Computed values

According to r2SCAN+rVV10, a surface Cu atom (bonded to 9 Cu, and to Hf of the adsorbate; 0.3 Å below the adsorbate-free surface's top heavy atom) beside intact adsorbed HfI4 on uncovered (111) face of copper (coverage 1.14 per nm²) has a min. Cu-Cu bond distance of 2.35 Å, a maximum Cu–Cu bond length of 2.54 Å and a d(Cu–Hf_ads) of 2.39 Å.